Calculated properties

When tetragonal LaBi2O4Cl (space group P4/mmm) (without spin polarization) is calculated with r2SCAN+rVV10, the cell volume per atom is 18 Å³/atom.

When FrLu2BiSe6 (space group Cm) is calculated with HSE06+D3, the cell volume per atom is 29 Å³/atom.